LDA run on CoWAs2 (cobalt tungsten arsenide) (P63/mmc, no. 194) finished: density of electronic states g(E) within roughly 0.2 eV on either side of the Fermi level = 0.513 states/eV per atom
OFR2 run on Cr2TiW2N5 (chromium titanium tungsten nitride) (P3m1, no. 156) finished: density of electronic states g(E) within roughly 0.2 eV on either side of the Fermi level = 0.512 states/eV per atom, spin polarization around the Fermi energy = 57.26 %, maximum local spin moment = 1.389 Bohr magnetons
LDA (VWN) run on HfGaB4 (Immm) finished: density of electronic states g(E) within roughly 0.2 eV on either side of the Fermi level = 0.193 states/eV per atom
PBEsol run on Ni2AuZn intermetallic (P4/mmm, no. 123), at 5 GPa finished: density of electronic states g(E) within roughly 0.2 eV on either side of the Fermi level = 0.949 states/eV per atom, Fermi velocity averaged over the Fermi surface = 2.736 10⁵ m/s, spin polarization around the Fermi energy = -38.82 %, maximum local spin moment = 0.233 Bohr magnetons
r2SCAN run on BCCr2Ta (Pmc21, no. 26) finished: density of electronic states g(E) within roughly 0.2 eV on either side of the Fermi level = 0.737 states/eV per atom
r2SCAN run on AlCo2Cu2PbTi2 (P-4m2, no. 115), on the lattice of Ti2Co2Cu2GaAl finished: density of electronic states g(E) within roughly 0.2 eV on either side of the Fermi level = 0.548 states/eV per atom
PBEsol run on NpAu2Ge2 (neptunium gold germanide) (I4/mmm, no. 139) (remark: not the ground state; doubtful) finished: density of electronic states g(E) within roughly 0.2 eV on either side of the Fermi level = 2.009 states/eV per atom
LAK run on Fe3CoN4 (iron cobalt nitride) (P-43m, no. 215), +0.5% biaxial strain in the (001) plane finished: density of electronic states g(E) within roughly 0.2 eV on either side of the Fermi level = 0.370 states/eV per atom
r2SCAN run on SbSc4Te4 (C2/m, no. 12), -2% uniaxial strain along [001] finished: density of electronic states g(E) within roughly 0.2 eV on either side of the Fermi level = 0.321 states/eV per atom, strain energy per atom = 2.266 meV atom⁻¹, uniaxial stress σ (positive in tension) = -1.321 GPa
WC run on Ag2InBi2 intermetallic (P21/m, no. 11) (remark: doubtful) finished: density of electronic states g(E) within roughly 0.2 eV on either side of the Fermi level = 0.432 states/eV per atom
LDA run on YZnAl intermetallic (P63/mmc, no. 194), -3.6% biaxial strain in the (0001) plane, other dimensions held (remark: doubtful: the average over energy may be far from the value at the Fermi level itself, and can even change the other way) finished: density of electronic states g(E) within roughly 0.2 eV on either side of the Fermi level = 0.584 states/eV per atom
optB88-vdW run on SeTeTi (P21/m, no. 11), on the lattice of HfSeTe finished: density of electronic states g(E) within roughly 0.2 eV on either side of the Fermi level = 0.447 states/eV per atom
PBEsol run on Hf2FeIr3 intermetallic (Cmmm, no. 65), +1.5% uniaxial strain along [001] finished: density of electronic states g(E) within roughly 0.2 eV on either side of the Fermi level = 0.777 states/eV per atom, spin polarization around the Fermi energy = -34.66 %, maximum local spin moment = 1.987 Bohr magnetons, strain energy per atom = 1.974 meV atom⁻¹, uniaxial stress σ (positive in tension) = 2.522 GPa
BEEF-vdW run on As2Se5 (C2/m) finished: density of electronic states g(E) within roughly 0.2 eV on either side of the Fermi level = 0.058 states/eV per atom
WC run on AsGaInSb (Pmmn, no. 59) (remark: doubtful) finished: density of electronic states g(E) within roughly 0.2 eV on either side of the Fermi level = 0.337 states/eV per atom
revTPSS run on TaCrW2C3 (R3m) finished: density of electronic states g(E) within roughly 0.2 eV on either side of the Fermi level = 0.553 states/eV per atom
optPBE-vdW run on Ti4CrS4 (titanium chromium sulfide) (I4/m, no. 87), on the lattice of V4CrS4 finished: density of electronic states g(E) within roughly 0.2 eV on either side of the Fermi level = 0.423 states/eV per atom
PBEsol run on Hf2CrAg intermetallic (P4/mmm, no. 123) finished: density of electronic states g(E) within roughly 0.2 eV on either side of the Fermi level = 0.923 states/eV per atom, Fermi velocity averaged over the Fermi surface = 3.227 10⁵ m/s, G_H = 40.21 GPa, isotropic Young's modulus in the Voigt–Reuss–Hill (VRH) scheme = 109.8 GPa, single-crystal elastic constant C11 = 215.7 GPa, single-crystal elastic constant C12 = 96.42 GPa
PBEsol run on ZrVW intermetallic (Imma, no. 74) finished: density of electronic states g(E) within roughly 0.2 eV on either side of the Fermi level = 1.162 states/eV per atom
HISS run on Mg2CdY3Cu3 (Amm2), -2.25% biaxial strain in the (001) plane, other dimensions held finished: density of electronic states g(E) within roughly 0.2 eV on either side of the Fermi level = 0.595 states/eV per atom, strain energy per atom = 10.39 meV atom⁻¹, mean in-plane stress (negative in compression) = -3.591 GPa
PBEsol run on Pu2Co (P-62m) finished: density of electronic states g(E) within roughly 0.2 eV on either side of the Fermi level = 3.406 states/eV per atom, spin polarization around the Fermi energy = 71.17 %, maximum local spin moment = 4.756 Bohr magnetons
WC run on ZrHfCu (P4/mmm) finished: density of electronic states g(E) within roughly 0.2 eV on either side of the Fermi level = 0.566 states/eV per atom
PBEsol run on ZrTiCo2 intermetallic (Fm-3m, no. 225), -0.8% biaxial strain in the (111) plane finished: density of electronic states g(E) within roughly 0.2 eV on either side of the Fermi level = 1.235 states/eV per atom, Fermi velocity averaged over the Fermi surface = 3.012 10⁵ m/s, spin polarization around the Fermi energy = -4.65 %, maximum local spin moment = 0.497 Bohr magnetons, strain energy per atom = 0.968 meV atom⁻¹, mean in-plane stress (negative in compression) = -1.227 GPa
HSE06 run on TaMn4PtC2 (tantalum manganese platinum carbide) (Immm, no. 71) (remark: doubtful: it relaxed to a cell whose proportions differ from the given one's by over 8%) finished: density of electronic states g(E) within roughly 0.2 eV on either side of the Fermi level = 0.358 states/eV per atom, spin polarization around the Fermi energy = 34.81 %, maximum local spin moment = 3.894 Bohr magnetons
mBEEF run on MgAu2Ga intermetallic (Fm-3m, no. 225), +1.6% biaxial strain in the (001) plane finished: density of electronic states g(E) within roughly 0.2 eV on either side of the Fermi level = 0.258 states/eV per atom, Fermi velocity averaged over the Fermi surface = 12.07 10⁵ m/s
LDA run on LaCoIr (Imma), at 20 GPa finished: density of electronic states g(E) within roughly 0.2 eV on either side of the Fermi level = 0.890 states/eV per atom
r2SCAN run on CaNi2Sb2 (calcium nickel antimonide) (C2/m, no. 12) finished: density of electronic states g(E) within roughly 0.2 eV on either side of the Fermi level = 0.463 states/eV per atom, E − E(I4/mmm) = -12.07 meV atom⁻¹
HSEsol run on Hf3Pt2NiAl3 (P-62m), +2.4% uniaxial strain along [0001], other dimensions held finished: density of electronic states g(E) within roughly 0.2 eV on either side of the Fermi level = 0.258 states/eV per atom
r2SCAN run on ScRuIn5 intermetallic (P4/mmm, no. 123) finished: density of electronic states g(E) within roughly 0.2 eV on either side of the Fermi level = 0.415 states/eV per atom, G_H = 37.16 GPa, isotropic Young's modulus in the Voigt–Reuss–Hill (VRH) scheme = 97.07 GPa, single-crystal elastic constant C11 = 142.5 GPa, single-crystal elastic constant C12 = 41.20 GPa, single-crystal elastic constant C13 = 65.84 GPa
r2SCAN run on Ag2CuAl4 intermetallic (R3m, no. 160), -3% biaxial strain in the (0001) plane, other dimensions held (remark: doubtful) finished: density of electronic states g(E) within roughly 0.2 eV on either side of the Fermi level = 0.257 states/eV per atom
LDA (VWN) run on Au4AgGa intermetallic (Cmmm, no. 65) finished: density of electronic states g(E) within roughly 0.2 eV on either side of the Fermi level = 0.283 states/eV per atom
PBEsol run on TaCu intermetallic (Pm-3m, no. 221) finished: density of electronic states g(E) within roughly 0.2 eV on either side of the Fermi level = 0.484 states/eV per atom, G_H = 39.18 GPa, isotropic Young's modulus in the Voigt–Reuss–Hill (VRH) scheme = 110.5 GPa, single-crystal elastic constant C11 = 224.6 GPa, single-crystal elastic constant C12 = 195.8 GPa, single-crystal elastic constant C44 = 74.47 GPa